Computed values

[HSE06 hybrid DFT] orthorhombic Au1 Ga2 Pt1 (010) in Pmc2₁, #26, thickness t = 12.7 Å: theoretical E_gap = 0.00 eV
[HSE06 hybrid DFT] MnCoPtGa, (110) film, about 8 Å thick, with Fe for the outermost Co: N(E) within ~0.2 eV of E_F = 0.157 states/eV per atom, spin polarisation of the electronic states near the Fermi level = 57.71 %, maximum local spin moment = 4.267 Bohr magnetons
[r2SCAN meta-GGA] cubic Au1 Ca1 La1 Sn1 in F4̄3m, #216, Pb_Sn defect, 1 in every 8 substituted: energy of substitution = 0.13 eV
[r2SCAN meta-GGA] BaMo2F8 in Immm, (010) surface, 8.3 Å film (remark: not the ground state): electron affinity (EA) = 3.42 eV
[DFT-LDA] orthorhombic F6 Pb2 Sr1 (001) in Immm, #71, thickness t = 12.4 Å: valence band maximum below the vacuum level = 6.32 eV
[DFT (PBEsol)] monoclinic Cl1 Fe1 O2 Sr1 (010) in C2/m, #12, thickness t = 7.8 Å (remark: not the ground state): net magnetization = 0.80 Bohr magnetons per atom
[MACE-MPA-0 (machine-learned potential)] trigonal Cd4 Se7 Te1 Zn4 in P3m1, #156, V_Se[0] defect (site 6 of 7), 48-atom supercell, elemental reference states: energy of formation = 3.28 eV
[r2SCAN meta-GGA] α-SrSiO₃, Ba_Sr defect (site 1 of 2), 1 in every 6 substituted: lattice parameter a = 12.54 Å, unit cell dimension b = 7.159 Å, length of lattice vector c = 10.96 Å, average of the 8 shortest interatomic distances from the doping site = 2.754 Å, change in average atomic volume = 2.309 %
[DFT (PBEsol)] cubic Ba2 O6 Sc1 Zr1 in Fm3̄m, #225, Mo_Zr defect, 1 in every 4 substituted: spin polarisation of the electronic states near the Fermi level = -8.35 %, net magnetic moment of the simulation cell (spin only) = 0.794 Bohr magnetons, maximum local spin moment = 0.061 Bohr magnetons
[DFT-LDA] cubic Mg1 Pd2 Zr1 (110) in Fm3̄m, #225, thickness t = 11.4 Å: N(E) within ~0.2 eV of E_F = 0.740 states/eV per atom
[DFT (PBEsol)] MoRu6Al5 in Immm, Fe substituting for Ru (next to 7 Al and 1 Mo), 1 in 12 (remark: doubtful: it relaxed to a cell whose proportions differ from the given one's by over 8%): N(E) within ~0.4 eV of E_F = 0.588 states/eV per atom
[r2SCAN meta-GGA] Mg2CeSi2 in P4/mmm: theoretical E_gap = 0.00 eV
[r2SCAN+D3(BJ)] orthorhombic In1 S6 Sb3 in Cmc2₁, #36, nanosheet, number of layers: 2: electron affinity (EA) = 4.38 eV
[optB86b-vdW] orthorhombic Ag4 Co1 Fe1 Sc6 in Amm2, #38 (remark: doubtful: it includes the strain energy of another functional's geometry): formation enthalpy = -0.28 eV/atom
[HSE06 hybrid DFT] LuPdPb in P-62m: V/N = 22.0 Å3/atom
[r2SCAN-L] trigonal Ag1 Al2 Co1 in P3̄m1, #164: N(E) within ~0.2 eV of E_F = 0.424 states/eV per atom, spin polarisation of the electronic states near the Fermi level = -8.97 %, maximum local spin moment = 0.935 Bohr magnetons